First-principles data

orthorhombic NiIn$_3$ (Pnma, no. 62) | r2SCAN meta-GGA | absorption of a small sphere in water (400 to 700 nm): 10 μm²/μm³ | absorption of a small sphere in water (700 to 1350 nm): 2.9 μm²/μm³
orthorhombic YGe$_3$ (Cmcm, no. 63) | r2SCAN meta-GGA | absorption of a small sphere in water (400 to 700 nm): 15 μm²/μm³ | absorption of a small sphere in water (700 to 1350 nm): 3.1 μm²/μm³
orthorhombic Ba$_2$AuGa$_5$ (Cmcm, no. 63) | r2SCAN meta-GGA | absorption of a small sphere in water (400 to 700 nm): 14 μm²/μm³ | absorption of a small sphere in water (700 to 1350 nm): 4.9 μm²/μm³
orthorhombic Ru$_2$ZnSi (Cmcm, no. 63) | r2SCAN meta-GGA | absorption of a small sphere in water (400 to 700 nm): 18 μm²/μm³ | absorption of a small sphere in water (700 to 1350 nm): 6.9 μm²/μm³
monoclinic BaAu$_{11}$Zn (C2/m, no. 12) | r2SCAN meta-GGA | absorption of a small sphere in water (400 to 700 nm): 27 μm²/μm³ | absorption of a small sphere in water (700 to 1350 nm): 3.6 μm²/μm³
Cu5AlSi (Cmcm) | r2SCAN meta-GGA | absorption of a small sphere in water (400 to 700 nm): 15 μm²/μm³ | absorption of a small sphere in water (700 to 1350 nm): 3.9 μm²/μm³
tetragonal Y$_2$CoZn (P4/mmm, no. 123) | r2SCAN meta-GGA | absorption of a small sphere in water (400 to 700 nm): 17 μm²/μm³ | absorption of a small sphere in water (700 to 1350 nm): 8.5 μm²/μm³
trigonal In$_2$Ga$_6$Sn (P$\bar{3}$m1, no. 164) | r2SCAN meta-GGA | absorption of a small sphere in water (400 to 700 nm): 4.1 μm²/μm³ | absorption of a small sphere in water (700 to 1350 nm): 1.2 μm²/μm³
orthorhombic InGa$_2$ (Imma, no. 74) | r2SCAN meta-GGA | absorption of a small sphere in water (400 to 700 nm): 4.3 μm²/μm³ | absorption of a small sphere in water (700 to 1350 nm): 1.3 μm²/μm³
cubic Nb$_6$RuPt (Pm$\bar{3}$, no. 200) | r2SCAN meta-GGA | absorption of a small sphere in water (400 to 700 nm): 9.4 μm²/μm³ | absorption of a small sphere in water (700 to 1350 nm): 2.7 μm²/μm³
rhombohedral Ag$_3$TeSe (R$\bar{3}$m, no. 166) | r2SCAN+rVV10 | absorption of a small sphere in water (400 to 700 nm): 15 μm²/μm³ | absorption of a small sphere in water (700 to 1350 nm): 2.1 μm²/μm³
tetragonal La$_3$Mg$_4$ (I4/mmm, no. 139) | r2SCAN meta-GGA | absorption of a small sphere in water (400 to 700 nm): 18 μm²/μm³ | absorption of a small sphere in water (700 to 1350 nm): 4.1 μm²/μm³